{"compound": "MgAuAl", "space_group": "Cmcm", "method": "optB88-vdW", "DOS within ~0.2 eV of EF [states/eV per atom]": 0.280}
{"compound": "HfAlC2", "space_group": "P4/mmm", "system": "+2.4% uniaxial strain along [001], other dimensions held", "method": "vdW-DF-cx", "DOS within ~0.2 eV of EF [states/eV per atom]": 0.610, "average vF [10⁵ m/s]": 4.316, "energy difference ΔE with respect to the unstrained lattice [meV atom⁻¹]": 6.563, "longitudinal stress in uniaxial tension (+) or compression (−) [GPa]": 7.871}
{"compound": "MgHg2S3", "space_group": "Immm", "method": "PBEsol", "DOS within ~0.2 eV of EF [states/eV per atom]": 0.276, "Hill shear modulus [GPa]": 22.44, "polycrystalline Young's modulus (Hill) [GPa]": 61.51, "Poisson's ratio (Voigt–Reuss–Hill average)": 0.370, "longitudinal acoustic velocity (polycrystalline average) [km s⁻¹]": 3.842, "vt (polycrystal) [km s⁻¹]": 1.744}
{"compound": "W2Si3C5", "space_group": "R3m", "method": "r2SCAN", "DOS within ~0.2 eV of EF [states/eV per atom]": 0.282}
{"compound": "Sn2CuIn", "space_group": "P4/mmm", "method": "r2SCAN", "DOS within ~0.2 eV of EF [states/eV per atom]": 0.407, "orientationally averaged unscreened plasma frequency [eV]": 9.195, "free-carrier plasma energy in the ab plane [eV]": 9.387, "c-axis Drude plasma frequency [eV]": 8.799, "⟨ρλ⟩ (orientational average) [10⁻¹⁶ Ω m²]": 8.143, "ρ0λ within the basal plane [10⁻¹⁶ Ω m²]": 7.839}
{"compound": "Hf2Ta3Pt", "space_group": "R-3m", "system": "on the lattice of Hf2V3Pt", "method": "r2SCAN", "DOS within ~0.2 eV of EF [states/eV per atom]": 0.552}
{"compound": "Sc3SeS", "space_group": "P2/m", "method": "r2SCAN", "DOS within ~0.2 eV of EF [states/eV per atom]": 0.759}
{"compound": "TiMo2Ru", "space_group": "Immm", "method": "PBEsol", "DOS within ~0.2 eV of EF [states/eV per atom]": 0.653, "average vF [10⁵ m/s]": 5.568, "Hill shear modulus [GPa]": 115.8, "polycrystalline Young's modulus (Hill) [GPa]": 301.1, "orientationally averaged unscreened plasma frequency [eV]": 6.364, "⟨ρλ⟩ (orientational average) [10⁻¹⁶ Ω m²]": 7.866}